## ordered Hf0.5Zr0.5O2 [No. 7], complex of a C-on-O substitution and a F-on-O substitution, polar orthorhombic phase, Hf and Zr in alternate (001) planes, charge 0, spin 1/2, on the O site with 1 Hf and 2 Zr at a mean 2.11 Å and the O site with 2 Hf and 2 Zr at a mean 2.19 Å, about C1 symmetry, nucleus: F with 2 Zr at 2.20 to 2.28 Å, 1 Hf at 2.26 Å and 1 O at 2.44 Å, part of the defect, 2.82 Å from the atom with the most spin
HSE06 hybrid DFT results
remark: this charge is never the stable one
net spin on the atom (in its Voronoi cell): 0.001 electrons

## ZrSi2 [No. 63], interstitial Zn
optB86b-vdW on r²SCAN geometries results
remark: not checked against measurements
solution energy (against bulk Zn): 2.15 eV

## diffusion of Ni along the Σ9 (221)[1-10] symmetric tilt grain boundary of fcc Al
RPBE results
remark: the same calculation in r2SCAN missed its lab check
activation energy including any defect formation (along [1-10]): 0.60 eV
activation energy including any defect formation (along [11-4]): 1.14 eV
activation energy in the easiest direction minus the bulk's: -0.85 eV
activation energy in the easiest direction minus the bulk's, plus the segregation energy: -1.52 eV

## AlN, Tc-on-Al substitution, charge +2, spin 1, about C3v symmetry, nucleus: N with 1 Tc at 1.94 Å and 3 Al at 1.96 Å, 1.94 Å from the atom with the most spin
PBEsol on HSE06 geometries results
isotropic ¹⁴N hyperfine coupling a: -1.14 MHz
axial ¹⁴N hyperfine coupling b (A∥ = a + 2b): -1.74 MHz
quadrupole coupling eQVzz/h of ¹⁴N: 1.24 MHz
net spin on the atom (in its Voronoi cell): 0.128 electrons

## glassy MgSiO3, reaction Mg-O + H2 → Mg-H + H-O of one molecule with one Mg-O bond, reacting bond 2.02 Å, picked for a low product, attacked Mg CN(O) = 5, leaving O CN = 1 Si + 2 Mg, angles to the bond 91°/137°
transition-state theory on r²SCAN+rVV10 results
remark: not checked against measurements; a learned potential made the glass; other bonds change too; the search is unsure in glasses with a metal; counted from a lower form of the glass; no tunnelling or back reaction
log10 of the rate per bond in s⁻¹ (in equilibrium with the gas at 1 bar, 400 °C): -10.4
log10 of the rate per bond in s⁻¹ (in equilibrium with the gas at 1 bar, 900 °C): -3.1

## subsurface P_i below the stepped Ru(10-15) surface, 1.0 P nm⁻², minimum-energy site for 2.15 Å ≤ depth ≤ 4.3 Å
rev-vdW-DF2 results
remark: metastable, as a structure with a displaced host atom lies over 1 eV lower
height of P above the clean surface's top atoms: -4.18 Å
distance from P to the nearest Ru: 2.12 Å
Bader charge of P: 0.20 e

## Cl_O in amorphous In-Ga-Zn-O (In:Ga:Zn = 1:4:1), per-site values, averaged
HISS results
remark: a learned potential made the glass; not checked against measurements; some of its traps are shallow in r2SCAN, and may ionise in a larger cell
transition level below conduction band (+1/-1): -0.25 eV

## ZrO2(-111) (monoclinic, hydroxylated, bridging OH at 4.5 nm⁻²), surface O atom (bonded to H and Zr; accepting an H bond from N; 0.4 Å above the adsorbate-free surface's top heavy atom) beside intact adsorbed benzotriazole, surface coverage 0.75 nm⁻²
HSE06 ΔSCF on r²SCAN+rVV10 geometries results
remark: its lab check passed, but had no case like this; at best metastable, as a reacted form is lower; a bond of the surface opens
core-level O 1s binding energy (from the vacuum level of the adsorbate-free surface, calibrated to one measured line): 535.95 eV
core-level O 1s binding-energy shift (relative to the substrate's own line): 1.32 eV

## metal-ferroelectric-metal stack of (001)-oriented Pca2_1 Hf0.5Zr0.5O2 and Si-terminated CoSi2(001) at zero bias, 8 cation planes thick, ordered alloy, fluorite-type CoSi2 strained to fit the film, abrupt single-domain model, polarization counted from cubic fluorite, with 1 O added for each outermost cation at its top interface, polarized toward the top interface, at the interface that the polarization points toward
r²SCAN+rVV10 results
remark: not checked against measurements; the electrode is strained by up to 5.1%; an electrode reconstructed
areal density of contacts from the film's Zr to the electrode's Si: 15.1 per nm²
shortest length of contacts from the film's Zr to the electrode's Si: 3.30 Å
mean length of contacts from the film's Zr to the electrode's Si: 3.31 Å

## dissociation of adsorbed MoOCl3 into adsorbed MoOCl2 and Cl on C2H5-precovered Mo(110) (3.6 C2H5 per nm²), surface cell area 1.12 nm²
r²SCAN+rVV10//rev-vdW-DF2 results
remark: the same calculation in rev-vdW-DF2 missed its lab check on clean surfaces' barriers; it may split as it lands; the layer rearranges into a higher form than its reference, and a lower one may exist; further bonds break past the saddle
activation barrier from the adsorbed reactant: 0.22 eV

## Pt(CH3)3Cp adsorbed on Si-terminated PtSi(011) (axes b < a < c) precovered with 5.7 Cl per nm², surface cell area 1.58 nm²
optB88-vdW//rev-vdW-DF2 results
remark: the same calculation in rev-vdW-DF2 missed its lab check on clean surfaces
formation energy (against Pt(CH3)3Cp(g)): -0.60 eV

## InGaZnO4 (R3m) with Ce on 11.1% of the Zn sites (1.4×10²¹ cm⁻³), crystal with Ga and Zn in separate layers, periodic array of neutral dopants, at the undoped r2SCAN lattice, no spin-orbit coupling
r2SCAN meta-GGA results
remark: not checked against measurements
mean energy of the lowest majority-spin Ce f level in the conduction band (above the valence band edge): 3.16 eV
bottom of the lowest majority-spin Ce f level in the conduction band (above the valence band edge): 3.15 eV
top of the lowest majority-spin Ce f level in the conduction band (above the valence band edge): 3.16 eV
filling of the lowest majority-spin Ce f level in the conduction band: 90 %
share on Ce of the lowest majority-spin Ce f level in the conduction band: 98 %

## the reaction Rh(CH2CHCH2)(CO)2* → Rh(CH2CHCH)(CO)2* + H* on Rh(111) precovered with 7.9 O per nm², 1.01 nm² cell
harmonic transition-state theory on rev-vdW-DF2 results
remark: this method missed its lab check on clean surfaces' barriers; the barrier may be too high, as the path starts above the reactants' lowest state; the layer rearranges into a higher form than its reference, and a lower one may exist; the search may have missed a lower arrangement of the layer; may be too fast, as any rise to the separated fragments isn't counted
log10 of the reaction probability per collision from the gas (300 °C, if the layer doesn't block it): -1.3

## bixbyite In2O3 [Ia-3], Ti on In's site next to interstitial O, charge -1, on the In site with 6 O at 2.13 to 2.23 Å, atom: O with 1 Ti at 1.81 Å and 2 In at 2.14 to 2.22 Å, part of the defect
r²SCAN ΔSCF results
remark: such values missed their lab check
core-level O 1s binding-energy shift (relative to the perfect crystal): -1.15 eV
initial-state part of the O 1s shift (relative to the perfect crystal): -1.10 eV
final-state (screening) part of the O 1s shift (relative to the perfect crystal): -0.05 eV

## Zn4SeS3 [P-43m], Fe on Zn's site, an ordered alloy
HSE06 hybrid DFT results
remark: less sure for a partly filled d or f shell; the host's gap may be too narrow; this method missed its lab check
transition level above valence band (+1/0): 0.56 eV
transition level below conduction band (+1/0): 2.48 eV

## TaN [No. 189], Re diffusion by exchange with a vacancy, on the Ta sublattice, in a pair with one Ta vacancy
r2SCAN meta-GGA results
remark: this method missed its lab check; may not be converged with the cell's size
activation energy of diffusion at a fixed vacancy concentration: 3.31 eV

## MgO, complex of a N-on-O substitution and a Na-on-Mg substitution, charge 0, spin 1, about C2v symmetry, nucleus: N with 5 Mg at 2.19 to 2.22 Å and 1 Na at 2.24 Å, part of the defect and with the most spin
DD-PBE0 on HSE06 geometries results
isotropic ¹⁴N hyperfine coupling a: 10.3 MHz
axial ¹⁴N hyperfine coupling b (A∥ = a + 2b): -20.0 MHz
quadrupole coupling eQVzz/h of ¹⁴N: -7.55 MHz
net spin on the atom (in its Voronoi cell): 1.629 electrons

## Cl dopant at the O site of amorphous In-Zn-O with cation ratio In:Zn = 2:1, at an O position whose bonds to In were 2.05, 2.10, 2.20 and 2.34 Å long before the defect was created
HISS results
remark: a learned potential made the glass; not checked against measurements; one site in one model
Fermi level, counted upwards from the conduction band minimum, at which the ion takes two electrons and parts into a neutral O vacancy and a distant ion (charge +1): 0.61 eV

## 4H-SiC(0001), with one OH on each top Si atom, ordered monolayer of the aminosilane C15H35NOSi (O-H* + R-SiMe2(NMe2) → O-SiMe2R* + HNMe2, R = 11-hydroxyundecyl)
r²SCAN+rVV10 on rev-vdW-DF2 geometries results
remark: not checked against measurements; on the hexagonally stacked one of this polytype's two terraces; a small difference, which magnifies errors
reaction energy per added molecule (on going from 2.44 to 3.05 per nm², negative if favourable): -0.9 eV

## atomic Br adsorbed on Si-terminated TaSi2(10-12) precovered with 15.7 Si per nm², 1.53 nm² cell
optB88-vdW//rev-vdW-DF2 results
remark: the same calculation in rev-vdW-DF2 missed its lab check on clean surfaces; the surface itself rearranges; the layer rearranges into a lower form than its reference; the layer has a lower arrangement that the search missed; the layer is metastable
adsorption energy (negative if bound): -3.24 eV

## a free-standing (100) film of 6 cation layers cut from polar orthorhombic (Pca21) ZrO2, polar axis c, 1×2 cell, bare, doped with 1 Nb for Zr and 1 N for O per 51 Å² cell, dopants in the second cation layer
PBEsol on r²SCAN+rVV10 geometries results
remark: the same calculation in r2SCAN+rVV10 missed its lab check; the doped film is only metastable with the dopants in the middle
segregation energy from the film's middle (negative if favorable): -0.136 eV per Nb

## CuAl2 [I4/mcm], randomly placed Si atoms on Al sites, 11.9 per 100 lattice sites, or 18% of the Al sites, atoms at rest, averaged over directions
r²SCAN + Kubo-Greenwood on PBEsol geometries results
residual resistivity: 13.9 μΩ cm
residual resistivity per defect concentration: 1.2 μΩ cm per % of sites

## TiRuP [P-62m], (0001) top surface, current in that plane and perpendicular to [11-20], single crystal with fully diffuse surfaces
RPBE + a Boltzmann size-effect model results
remark: not checked against measurements; its bulk resistivity comes from a calculation that missed its lab check; the phonons aren't converged; the lattice has imaginary phonons at 295 K in one or more functionals; the mean free path is too short for Boltzmann transport to be reliable
square-wire resistivity at 295 K (5 nm wide): 863 μΩ cm
square-wire resistivity at 295 K (10 nm wide): 830 μΩ cm
square-wire resistivity at 295 K (20 nm wide): 815 μΩ cm

## alpha-Al2O3, Ta-on-Al substitution, μ_tot(q = 0) = 2 μB, μ_tot(q = -1) = 3 μB
HISS results
remark: such values missed their lab check
vertical emission energy if radiative (electron capture at charge 0): 0.82 eV
vertical photoionization energy (electron release from charge -1): 3.11 eV
vertical emission energy if radiative (hole capture at charge -1): 6.33 eV
vertical photoionization energy (hole release from charge 0): 8.62 eV